Computed values

Pb$_4$Sn$_4$S$_2$Te$_3$Se$_3$ in P2/m was studied in PBEsol, where its calculated energy gap equals 0.00 eV.
Within HISS, Ga2GeTe in I-42d is found to have a calculated energy gap of 1.28 eV.
Within HSE06, hcp Al(10-11) in P6$_3$/mmc (19.6 Å film) is found to have a calculated energy gap of 0.00 eV. In the lab, bulk Al (phase not stated) shows a band gap of 0 eV (a metal, no gap).
Cs3RbCd2Pb2 in Pm was studied in GW (G0W0 from r2SCAN), where its calculated energy gap equals 0.82 eV.
The (001) surface of Au2Ag3In2 in C2/m (13.1 Å film) was studied in HSE06, where its calculated energy gap equals 0.00 eV.
Hf4NbMoC2N4 in P1 was studied in r2SCAN+SOC, where its calculated energy gap equals 0.00 eV.
Within r²SCAN, Lu$_4$SeS$_3$ in Pm-3m is found to have a calculated energy gap of 0.00 eV.
RhPt$_2$Cu$_5$ in I4/mmm was studied in HISS, where its calculated energy gap equals 0.00 eV.
A two-dimensional structure of ScBr$_2$I in C2/m (1 layer) was studied in HISS, where its calculated energy gap equals 4.36 eV.
Within r2SCAN+SOC, GeSi$_3$C$_3$Sn(010) in Amm2 (13.8 Å film) is found to have a calculated energy gap of 0.00 eV.
Ti$_3$FeIr$_2$(110) in P4/mmm (4.1 Å film) was studied in HSE06, where its calculated energy gap equals 0.00 eV.
Ir$_4$CoAl$_5$(110) in P4/mmm (4.2 Å film) was studied in r²SCAN, where its calculated energy gap equals 0.00 eV.
Within HSE06, LuPtP(11-20) in P-6m2 (8.1 Å film) is found to have a calculated energy gap of 0.00 eV.
The (100) surface of AlHfNbO6 in P42nm (9.3 Å film) was studied in HSE06, where its calculated energy gap equals 4.28 eV.
WTaAs$_3$ in C2/m was studied in HISS, where its calculated energy gap equals 0.00 eV.
PtAg$_2$Cu$_3$(110) in Pmmm (4.4 Å film) was studied in HSE06, where its calculated energy gap equals 0.00 eV.
Within N12-SX, RbNa$_2$H$_3$(010) in Immm (9.5 Å film) is found to have a calculated energy gap of 3.59 eV.
A (10-10) thin film of Be$_3$N$_2$ (about 7 Å thick, with Mn for the outermost Be) was studied in HSE06 (remark: doubtful: the result may owe much to the strain of another method's geometry), where its calculated energy gap equals 1.14 eV.
Within HSE06, WMo$_4$Ge$_{10}$(001) in Fmmm (11.7 Å film) is found to have a calculated energy gap of 0.00 eV.
MoAl(110) in Fd-3m (4.4 Å film) was studied in HSEsol, where its calculated energy gap equals 0.00 eV.
The (110) surface of Mn3Ni2 in P4/mmm (7.8 Å film) was studied in HSE06, where its calculated energy gap equals 0.00 eV.
The (010) surface of Au5Cu in Amm2 (8.5 Å film) was studied in HSE06, where its calculated energy gap equals 0.00 eV.
Within HSE06, the (101) surface of Fe2Ni3Cu in P4/mmm (12.1 Å film) is found to have a calculated energy gap of 0.00 eV.
Within HISS, AlP(001) in P4$_2$/mnm (11.7 Å film) is found to have a calculated energy gap of 2.90 eV. In experiments on bulk AlP (F-43m), the band gap is 2.45 eV (300 K, indirect).